First-principles data

ωB97M-V//r2SCAN+rVV10 predicts that CH4 adsorbed on Si(100)-(2×1), with one H on each dimer atom (coverage 0.85 per nm², intact) (remark: not checked against measurements) has an adsorption energy (negative if bound) of -0.16 eV.
r2SCAN+rVV10 gives acetylacetone (enol) adsorbed on α-cristobalite SiO2(101) with 4.9 F per nm² (not dissociated, surface concentration 0.61E14 cm-2) (remark: not checked against measurements) an adsorption energy (negative if bound) of -0.57 eV.
optB88-vdW//rev-vdW-DF2 predicts that Rh(EtCp)(CO)2 adsorbed on Rh(111) (remark: the same calculation in rev-vdW-DF2 missed its lab check) has an adsorption energy (negative if bound) of -3.41 eV and a formation energy (against Rh(s), CH4(g), H2O(g) and H2(g)) of 7.63 eV.
rev-vdW-DF2 predicts that a C2H6 surface species on tetragonal MoSi2(110) with Mo and Si in the outermost layer (remark: this method missed its lab check) has an adsorption energy (negative if bound) of -0.37 eV and a formation energy (against CH4(g) and H2(g)) of 0.35 eV.
HSE06-D3//r2SCAN+rVV10 gives AlMe2Cl adsorbed on fluorinated monoclinic HfO2(001), with 7.6 bridging F per nm² (coverage 0.95 per nm², intact) (remark: not checked against measurements; one of several forms of this termination; counts from the monomer, though the vapour can be largely dimers; the surface is metastable, as it has a lower form) an adsorption energy (negative if bound) of -2.24 eV.
RPA@PBEsol//r2SCAN+rVV10 gives SiMe3(OMe) adsorbed on β-Si3N4(0001) with 6.0 F and 6.0 NH per nm² (not dissociated, surface concentration 0.67E14 cm-2) (remark: not checked against measurements) an adsorption energy (negative if bound) of -0.32 eV.
r2SCAN+rVV10 gives Zr(NMe2)4 adsorbed on bare Mo(110) (coverage 0.89 per nm², intact) (remark: this method missed its lab check) an adsorption energy (negative if bound) of -3.87 eV.
r2SCAN+rVV10 gives SiMe3Cl adsorbed on Si0.5Ge0.5(100), with OH on each dimer's Si and H on its Ge, on alternate sides of the row (coverage 0.82 per nm², intact) (remark: not checked against measurements; one random arrangement of the alloy) an adsorption energy (negative if bound) of -0.53 eV.
rev-vdW-DF2 predicts that SiH2Cl2/H(1 ML, fcc)/Co(0001) (not dissociated, surface concentration 1.19E14 cm-2) (remark: not checked against measurements) has an adsorption energy (negative if bound) of -0.32 eV.
ωB97M-V//r2SCAN+rVV10 predicts that the CH4 adsorption complex on an isolated two-dimensional WSe2 single layer (not dissociated, surface concentration 0.66E14 cm-2) (remark: not checked against measurements) has an adsorption energy (negative if bound) of -0.14 eV.
r2SCAN+rVV10 gives ZrCl4/O-terminated TiN(111), O filling the next N layer, one in three O bearing H (not dissociated, surface concentration 1.08E14 cm-2) (remark: not checked against measurements; an idealized termination) an adsorption energy (negative if bound) of -1.35 eV.
rev-vdW-DF2 gives TaCl5 adsorbed on bare Ru(0001) (coverage 0.99 per nm², intact) (remark: the same calculation in r2SCAN+rVV10 missed its lab check) an adsorption energy (negative if bound) of -3.57 eV.